Q: What does HSE06 on r²SCAN+rVV10 geometries give for a free-standing (011) slab of polar orthorhombic (Pca21) HfO₂ with 6 cation layers (polar axis c, with 1 × (F⁻ added on the positive face and O replaced by F on the negative face) per 37 Å² cell) (remark: not checked against measurements; the k-mesh can miss a band edge)?
A: The ionisation energy (polarization's positive face) is 8.98 eV, the ionisation energy (polarization's negative face) is 6.89 eV, the electron affinity (polarization's positive face) is 3.63 eV, the electron affinity (polarization's negative face) is 1.54 eV and the calculated band gap (counting any surface states) is 5.35 eV.